DFT results

Task: estimate the transition-state theory on r2SCAN+rVV10 result for TiCl4 adsorbed on a full inhibitor layer of aniline (bound by aniline → C6H6N* + ½ H2; 1.9 per nm²), less one molecule per cell, on clean Ru(0001) surface (1.57 nm² supercell) (remark: not checked against measurements; with estimated vibrations).
Answer: E$_{a}$(molecular desorption, 250 °C) in the Arrhenius rate law 3.37 eV, lg(A/s⁻¹) for desorption of the undissociated molecule, T = 250 °C 17.5, log10[k$_{des}$,mol (s⁻¹)] at 150 °C -22.6, log10[k$_{des}$,mol (s⁻¹)] at 250 °C -14.9 and log10[k$_{des}$,mol (s⁻¹)] at 350 °C -9.7

Task: estimate the transition-state theory on rev-vdW-DF2//r2SCAN+rVV10 result for bis(ethylcyclopentadienyl)ruthenium adsorbed on OH-terminated amorphous Al$_{2}$O$_{3}$ (7.2 OH nm⁻²) (1.11 nm² supercell) (remark: not checked against measurements; includes a surface proton's move; one patch of a glass that a learned potential made; the slab has a lower form).
Answer: E$_{a}$(molecular desorption, 250 °C) in the Arrhenius rate law 0.88 eV, log10[k$_{des}$,mol (s⁻¹)] at 150 °C 7.3, log10[k$_{des}$,mol (s⁻¹)] at 250 °C 9.4, log10[k$_{des}$,mol (s⁻¹)] at 350 °C 10.7 and log10[k$_{des}$,mol (s⁻¹)] at 450 °C 11.6